Calculated properties

## OH-terminated α-cristobalite SiO2(101) with 4.9 single Si-OH groups per nm², band of the O-H stretch of OH bonded to Si (the higher in wavenumber of 2 such; one mode per cell) at the reacting site after the step O-HfCl3* + Me2NNH2 → O-HfCl2(NHNMe2)* + HCl (earlier: HfCl4 binds at O-H and loses Cl as HCl), 1.6 nm² cell
GGA-PBEsol results
remark: the product may have lower forms
mean length of the stretching bonds: 0.970 Å

## amorphous Si3N4 with 4.3 NH2 and 4.3 NH per nm², band of the symmetric N-H stretch of hydrogen-bonded NH2 bonded to Si (mixed with the antisymmetric N-H stretch of weakly hydrogen-bonded NH2 bonded to Si; one mode per cell) at the reacting site before the step N-H* + HfCl4 → N-HfCl3* + HCl, 1.2 nm² cell
GGA-PBEsol results
remark: one small patch, and a learned potential made the glass
mean length of the stretching bonds: 1.021 Å

## otherwise H-covered Si(110), band of the Ge-C stretch of CH3 bonded to Ge (one mode per cell) at the reacting site before the step CH3* + H* → CH4(g) (at two bonded surface atoms (Ge-CH3 and Ge-H)), 1.3 nm² cell
rev-vdW-DF2 results
mean length of the stretching bonds: 1.994 Å

## HfO2(-111) (monoclinic, clean surface), band of the Hf-O stretch of O bonded to three Hf and Mo (mixed with the Mo-O stretch of O bonded to three Hf and Mo; one mode per cell) at the reacting site after the step MoCl5 → MoCl4* + Cl*, 1.3 nm² cell
r2SCAN+rVV10 results
remark: the product may have lower forms
mean length of the stretching bonds: 2.122 Å
Cartesian force constant between the bond's two atoms (along the bond): 6.0 eV/Å²

## amorphous InGaZnO4 with 6.9 OH per nm², band of the O-H stretch of weakly hydrogen-bonded OH bonded to Ga and In (one mode per cell) at the reacting site after the step O-H* + Si(OEt)4 → O-Si(OEt)3* + EtOH, 1.2 nm² cell
r2SCAN+rVV10 results
remark: one small patch, and a learned potential made the glass; the product may have lower forms
mean length of the stretching bonds: 0.967 Å
Cartesian force constant between the bond's two atoms (along the bond): 47.8 eV/Å²
hydrogen-bond length from H to C: 2.53 Å